Computed values

Formula & Space group & Case & Functional & Remark & Result \\
\hline
Hg3ZnS4 & Cm & (010) surface, 6.1 Å film & HISS+SOC & - & theoretical min. direct gap 2.426 eV \\
BiGaZn & F$\bar{4}$3m, No. 216 & neutral $\mathrm{V_{Zn}}$ center, 24-atom simulation cell, with respect to the elemental phases & r2SCAN+SOC & doubtful & defect formation enthalpy ΔH$_f$ -0.22 eV \\
Ni$_4$Sr$_3$Sb$_4$ & I$\bar{4}$2m, No. 121 & $\mathrm{Ca_{Sr}}$ center, site fraction 1/9 & DFT-r2SCAN & - & DOS within ~0.4 eV of E$_F$ 0.616 states/eV per atom \\
AuPdSc$_2$(1 1 0) & P4/mmm, No. 123 & thickness t = 7.0 Å & DFT-r2SCAN & - & nearest-neighbor distance averaged over all atoms 2.785 Å; slab thickness d between the centres of the outermost atoms 4.712 Å; shortest nearest-neighbor distance 2.645 Å \\
PbGe$_3$SSe$_3$ & Cm, No. 8 & - & DFT (LDA) & - & enthalpy of formation -0.30 eV/atom \\
Sn$_4$Mn$_4$YLa$_2$ & Immm, No. 71 & - & DFT-PBEsol & not the ground state & magnetization M 1.26 μB per atom \\
PbGe$_3$Si$_4$C$_4$Sn$_4$ & C2, No. 5 & - & DFT-r2SCAN & - & theoretical energy band gap 0.24 eV \\
AlCuCo(1 0 0) & P2$_1$/m, No. 11 & thickness t = 3.8 Å & DFT-HSE06 & - & magnetization M 0.59 μB per atom \\
Fe$_4$AsPO$_{11}$ & P1, No. 1 & - & DFT-r2SCAN & not the ground state & enthalpy of formation -1.72 eV/atom \\
InPd$_2$Ti$_2$Sb & Fdd2, No. 43 & neutral $\mathrm{Ti_{i}}$ center, 24 atoms/cell & r2SCAN+D3(BJ)-ATM & doubtful: the moment doesn't fit the electron count, so bands are partly filled on this k-mesh & total spin moment per cell 3.889 μB; largest atomic spin magnetic moment 1.391 μB \\
L12 Ir$_3$Ti & - & $\mathrm{In_{Ti}}$ center, site fraction 1/8 & AM05 & doubtful: it includes the strain energy of another functional's geometry & energy of substitution 3.29 eV \\
Ni$_5$Pd(11$\bar{2}$0) & P$\bar{3}$m1, No. 164 & thickness t = 7.6 Å & r2SCAN+rVV10 & doubtful: it includes the strain energy of another functional's geometry & specific surface energy 2.42 J m-2 \\
YMnPt6 & P4/mmm, No. 123 & Fe at the Pt position (next to 8 Pt and 4 Y), site fraction 1/24 & HSE12 & - & DOS within ~0.4 eV of E$_F$ 0.363 states/eV per atom; spin polarization near the Fermi level -16.42 %; total spin moment per cell 27.97 μB; largest atomic spin magnetic moment 4.470 μB \\
TiFe6Sn6 & P6/mmm & In substituting for Sn (site 1 of 3), 1 in 18 & PBEsol+DMFT & not the ground state & max. long-lived d moment (PM state) 1.679 μB; largest instantaneous d-shell magnetic moment 2.258 μB \\
MnYCsBr$_6$ & P312, No. 149 & - & EV93 & - & largest atomic spin magnetic moment 4.476 μB \\
Sr2AgO2Br & R-3m & (11-20) surface, 6.0 Å film & PET-OMat-S (machine-learned potential) & - & specific surface energy 0.58 J m-2 \\